Computed values

ωB97X-D3(BJ) gives gaseous Al(NCO)2⁻ (singlet, anion of: bis(isocyanato)aluminium) a distance from the aluminum centre to a ligand nitrogen atom of 1.911 Å and a N–Al–N interatomic angle of 95 °.